crystal & symmetry & functional & computed band gap [eV] \\
\hline
Ca10Ge16B6O51 & Pba2 & HSE06+D3 & 5.1 \\